Simulation summary

1. Zr4Ir12B15 (P-1): r2SCAN mean atoms-in-molecules (AIM) basin volume for Zr 11.2 Å³, mean atoms-in-molecules (AIM) basin volume for Ir 16.5 Å³, mean atoms-in-molecules (AIM) basin volume for B 7.0 Å³
2. La3IrS2 (I4/mmm): r2SCAN+rVV10 mean atoms-in-molecules (AIM) basin volume for La 22.0 Å³, mean atoms-in-molecules (AIM) basin volume for Ir 32.3 Å³, mean atoms-in-molecules (AIM) basin volume for S 28.6 Å³